nitrogen ingress at the Co/Si-terminated (100) face of CoSi, 5.1 nitrogen adatoms per square nanometer (4 per cell), all left on the surface but the most weakly bound, which moves from its best buried site no deeper than 2.15 Å to its best site 2.15 to 4.3 Å deep by RPBE + harmonic transition-state theory on rescaled rev-vdW-DF2 geometries and vibrations (remark: not checked against measurements; magnetic, but relaxed without spin; the saddle leads to a state with another adatom moved) -> log₁₀[k(200 °C)/s⁻¹] -13.7, log₁₀[k(300 °C)/s⁻¹] -9.0, log₁₀[k(400 °C)/s⁻¹] -5.7
W:MgZnO2 (Pmc2₁) at [W] = 6.6×10²⁰ cm⁻³, i.e. 3.12% of the Mg sites, ordered alloy, neutral dopants (periodic supercell), pristine r2SCAN lattice, site symmetry Cs, spin-orbit coupling excluded by TASK on r2SCAN geometries (remark: not checked against measurements; another form is close in energy, and other methods may prefer it) -> EF relative to the CB edge (undoped host, rigid bands, equal number of added electrons) 0.687 eV, Fermi-level density of states N(EF) for the same number of electrons in rigid host bands 1.6e+21 per eV per cm³
amorphous ternary oxide containing indium and zinc in a mole ratio of 5 to 1, O atom (bonded to 4 In; 2.82 Å from the defect) at an O vacancy holding one H (charge -1; as H on metal; the missing O was bonded to 3 In; nearest metals In at 1.8 Å, In at 2.1 Å, In at 2.4 Å, In at 3.4 Å and In at 3.6 Å) by HSE06 on r2SCAN geometries (remark: such values missed their lab check; a learned potential made the glass; it may ionize in a larger cell; metals trap two of the electrons, and in HSE06 such forms are almost never as stable as charge +1) -> ¹⁷O C_Q 2.26 MHz
bare Cu(111), one impact of a neutral 35 eV Ar atom, incident along the normal, aimed at a point 0.1 Å from the middle of the widest gap between the top atoms, on a line that passes 1.36 Å from Cu at the top and 1.47 Å from Cu at the top, slab at 0 K, depths below the host's highest atom, negative above it by r2SCAN molecular dynamics (remark: one trajectory, not a mean) -> depth of the incident particle at 1 fs -3.72 angstrom, depth of the incident particle at 6 fs -3.07 angstrom, depth of the incident particle at 11 fs -2.42 angstrom, depth of the incident particle at 16.1 fs -1.77 angstrom, depth of the incident particle at 21.4 fs -1.13 angstrom, depth of the incident particle at 26.3 fs -0.62 angstrom
HfO2 (Pca21), Zr on Hf's site, charge -1, spin 1/2, about C1 symmetry, nucleus: Hf with 7 O at 2.07 to 2.34 Å, 3.27 Å from the atom with the most spin by HSE06 hybrid DFT (remark: the electron may be partly the host's own) -> net unpaired spin inside the atomic Voronoi polyhedron 0.096 electrons, spin-up minus spin-down p occupation in the atom's PAW sphere 0.001 electrons, d-projected spin magnetization within the atom's PAW sphere 0.083 electrons
amorphous InGaZnO4 with 6.9 OH per nm², band of the antisymmetric deformation of CH3 bonded to Sn (4 modes per cell) at the reacting site after the step O-SnMe3* + H2O → O-SnMe2(OH)* + CH4 (earlier: SnMe4 binds at O-H and loses Me as CH4), 1.2 nm² cell by DFT (PBEsol) (remark: such values missed their lab check in r2SCAN+rVV10; one small patch, and a learned potential made the glass; another conformer than in r2SCAN+rVV10; the product may have lower forms) -> intensity-weighted mean harmonic frequency 1381 cm^-1
the reaction Al(N(CH3)2)(acac)* → Al(N(CH3)2)* + acac* on Al/Ru-terminated RuAl(110), acac: acetylacetonate by harmonic transition-state theory on rev-vdW-DF2 (remark: this method missed its lab check on barriers; DFT didn't follow the whole path) -> log10 of the forward rate constant in s⁻¹ at 200 °C 2.3, log10 of the forward rate constant in s⁻¹ at 300 °C 4.1, log10 of the forward rate constant in s⁻¹ at 400 °C 5.4, log10(k_rev/s⁻¹) at 300 °C, per site at unit coverages 9.7
the reaction HI* → H* + I* on Ru(0001) precovered with 11.8 F per nm², 1.02 nm² cell by harmonic transition-state theory on optB88-vdW//rev-vdW-DF2 (remark: the same calculation in rev-vdW-DF2 missed its lab check on clean surfaces' barriers) -> log10 of the forward rate constant in s⁻¹ at 200 °C 7.2, log10 of the forward rate constant in s⁻¹ at 300 °C 8.2, log10 of the forward rate constant in s⁻¹ at 400 °C 9.0, log10(k_rev/s⁻¹) at 300 °C, per site at unit coverages 2.5
zinc-blende indium monoantimonide, strontium substitutional on indium (SrIn) by HSE06 hybrid DFT (remark: an unsure finite-size correction; this method missed its lab check on levels) -> E_ZPL (electron capture, initial charge 0) 0.20 eV, relaxation energy for electron capture in charge state 0 0.40 eV
a-InGaZnO (In:Ga:Zn = 1:3:2), H atom (neighbours Ga at 1.58 Å (which has 4 O), Zn at 2.09 Å (4 O); nearest O at 2.66 and 2.70 Å) at an O vacancy with one H 3.6 Å away (charge 0; as H on metal; the missing O was bonded to 1 Ga and 3 Zn; the metals nearest to the vacant site are Zn at 1.4 Å, Ga at 1.8 Å, Ga at 3.2 Å, Zn at 3.4 Å and Ga at 3.6 Å) by LAK on r2SCAN geometries (remark: not checked against measurements; a learned potential made the glass; this form is never the stable one in HSE06) -> isotropic hyperfine constant A_iso of ¹H 1.2 MHz, ¹H hyperfine coupling tensor principal component (smallest in magnitude) 0.3 MHz, principal value of A(¹H) with the second-largest magnitude 0.4 MHz, A_max(¹H) (hyperfine principal value of largest magnitude) 2.8 MHz
Ni2AuSn4 (R-3m, no. 166), single-crystalline, (11-20) top surface, I ∥ [1-100], specularity parameter p = 0 at all surfaces by r2SCAN + a Boltzmann size-effect model (remark: not checked against measurements; its bulk resistivity comes from a calculation that missed its lab check) -> electrical resistivity at T = 295 K for a square cross-section interconnect line with 5 nm width 25.9 μΩ·cm, electrical resistivity at T = 295 K for a square cross-section interconnect line with 10 nm width 17.1 μΩ·cm, electrical resistivity at T = 295 K for a square cross-section interconnect line with 20 nm width 12.5 μΩ·cm
SiCl2CH3 surface species on C54-TiSi2(131) with Si and Ti in the outermost layer (axis lengths a < b < c) by optB88-vdW//rev-vdW-DF2 (remark: the same calculation in rev-vdW-DF2 missed its lab check; some starts fell apart, so it may be short-lived) -> formation energy with CH4(g), SiH4(g), HCl(g) and H2(g) as reference species -3.51 eV
diamond cubic elemental silicon, complex of nitrogen at a substitutional site and sulfur at a substitutional site (NSi–SSi), most stable geometry for each charge state by HSE06 hybrid DFT (remark: a charge isn't stable at this strain) -> change in defect formation energy at -2% biaxial strain in the (001) plane, most favorable orientation, charge state 0 -432 meV, change in defect formation energy at +2% biaxial strain in the (001) plane, most favorable orientation, charge state 0 247 meV
elementary step CH2CH(CH)O* + * → CHCH(CH)O* + H* on Rh(100) by harmonic transition-state theory on rev-vdW-DF2 (remark: this method missed its lab check on barriers) -> log10 of the forward rate constant in s⁻¹ at 200 °C 7.7, log10 of the forward rate constant in s⁻¹ at 300 °C 8.6, log10 of the forward rate constant in s⁻¹ at 400 °C 9.3, log10(k_rev/s⁻¹) at 300 °C, per site at unit coverages 8.1
a-InGaZnO (In:Ga:Zn = 1:4:1), O atom (neighbours Ga at 1.85 Å (which has 4 O), Ga at 1.88 Å (4 O), Ga at 1.89 Å (5 O); 3.83 Å from the defect) at an O vacancy (charge +2; the missing O was bonded to 1 In and 2 Ga; nearest metals Ga at 2.1 Å, In at 2.1 Å, Ga at 2.6 Å, Ga at 3.0 Å and In at 3.5 Å), spectrum broadened by 1 eV, photon energies calibrated using the experimental ZnO peak by LAK with a full core hole on r2SCAN geometries (remark: not checked against measurements; a learned potential made the glass) -> oxygen K-edge photoabsorption cross section at peak 1 of 3 1.20 Mb, O K-edge XAS intensity at the top of peak 2 of 3 (as a cross section) 0.95 Mb, O K-edge absorption cross section at the 3rd of 3 peaks 0.57 Mb
a Si dangling bond (backed by two Si and one O) near the interface of HfO2/SiO2 on Si(001) (model 2), 0.5 Å into the Si from interface 1, the upper (001) face of Si against SiO2, total charge 0, reaction: Si• + NH3 → Si-NH2 + H by r2SCAN meta-GGA (remark: one path at one site in one model; the bonds that change differ from those named; the released atom ends up bonded, not free; not checked against measurements) -> transition-state energy relative to the isolated neutral dangling bond and gas-phase NH3 -0.19 eV, final-state energy, EFS, with the bare neutral dangling bond and NH3 in the gas phase as the energy zero -1.62 eV